Calculated properties

reaction H<sub>2</sub>* → 2 H* on Al/Sc-terminated Al<sub>3</sub>Sc(111) precovered with 8.6 CH<sub>3</sub> per nm², slab area 1.16 × 10⁻¹⁴ cm² per cell by optB88-vdW//rev-vdW-DF2 (remark: the same calculation in rev-vdW-DF2 missed its lab check on clean surfaces' barriers; it binds differently on the clean surface) => TS energy shift, covered minus clean surface, gas-referenced 0.32 eV
H<sub>2</sub>* dissociation to 2 H* on acac/Mo(321) at 2.4 acac/nm², 1.67 nm² cell, acac: acetylacetonate by r2SCAN+rVV10//rev-vdW-DF2 (remark: the same calculation in rev-vdW-DF2 missed its lab check on clean surfaces' barriers; the clean surface's cell may differ in width) => TS energy shift, covered minus clean surface, gas-referenced 0.13 eV